Simulation summary

rev-vdW-DF2//r2SCAN+rVV10 predicts that the reaction In-O-H* + SiH3(NiPr2) → In-O-SiH3* + HNiPr2 (next cycle's ligand exchange; following O-H* + InMe3 → O-InMe2* + CH4 and then O-InMe2* + H2O → O-InMe(OH)* + CH4 and then O-InMe(OH)* + H2O → O-In(OH)2* + CH4; the grafted In is bonded to one O and one OH of the surface) on α-cristobalite SiO2(101) with 4.9 single silanols per nm² (1.63 nm² cell) (remark: r2SCAN+rVV10 missed its lab check on barriers; a barrierless path may exist; a lower path may exist; other bonds change too; the starting surface has a lower form) has a reverse activation energy relative to the adsorbed products of 1.47 eV and an overall ΔE‡ including the desorption step (greatest rise from any state to any that follows it) of 1.33 eV. PBEsol ΔSCF on r2SCAN+rVV10 geometries gives a C atom (in C10H24N3W; bonded to 3 H and C; 4.8 Å above the adsorbate-free surface's top heavy atom; one of 3 alike) of the adsorbed product of the step O-H* + W(NtBu)2(NMe2)2 → O-W(NtBu)2(NMe2)* + HNMe2 on monoclinic HfO2(-111) hydroxylated to 2.3 bridged and 2.3 terminal OH groups/nm² (coverage = 0.76/nm2) (remark: its lab check passed, but had no case like this; the product may have lower forms) a C 1s core-level binding energy (CLBE, from the surface's pre-adsorption vacuum level, aligned to one measured peak) of 290.00 eV.